## C10H4Cl5NO2S (space group P-1, no. 2)
r2SCAN+rVV10 results
average electron effective mass: 12.00 mₑ

## Pd5Zn (space group C2/m)
r2SCAN meta-GGA results
worst-axis resistivity scaling figure of merit ρ0 × λ: 12.4 ×10⁻¹⁶ Ω m²

## Zn3AuLa (space group Cmcm, no. 63)
r2SCAN meta-GGA results
absorption cross section per particle volume (C_abs/V) for a small sphere immersed in water, 400 to 700 nm: 24 μm²/μm³
absorption cross section per particle volume (C_abs/V) for a small sphere immersed in water, 700 to 1350 nm: 4.6 μm²/μm³

## Al2CoTi3C (space group Fd-3m, no. 227)
r2SCAN meta-GGA results
absolute value of eQV_zz/h at the cobalt nucleus: 6.29 MHz
maximum cobalt nuclear quadrupole resonance (NQR) frequency: 1.35 MHz
electric field gradient Vzz at Al: 0.88 ×10²¹ V/m²
ηQ(Al): 0.00
absolute value of eQV_zz/h at the aluminum nucleus: 3.13 MHz
maximum aluminum nuclear quadrupole resonance (NQR) frequency: 0.939 MHz

## RhNi3Mg2 (space group R-3m, no. 166)
r2SCAN meta-GGA results
absorption cross section per particle volume (C_abs/V) for a small sphere immersed in water, 400 to 700 nm: 20 μm²/μm³
absorption cross section per particle volume (C_abs/V) for a small sphere immersed in water, 700 to 1350 nm: 4.2 μm²/μm³

## chromium orthoniobate (CrNbO4) (space group C2/m, no. 12)
r2SCAN+U results
splitting between the top valence band and the next same-spin band: 0.03 eV

## AuCu3-type In3Sc
r2SCAN meta-GGA results
real permittivity ε′ at 633 nm: -17
imaginary part of the dielectric function at 633 nm: 29

## Ti4Sb (space group Imma)
r2SCAN meta-GGA results
electric field gradient Vzz at Sb: -7.12 ×10²¹ V/m²
ηQ(Sb): 0.86
absolute value of eQV_zz/h at the antimony nucleus: 93.4 MHz
maximum antimony nuclear quadrupole resonance (NQR) frequency: 25.3 MHz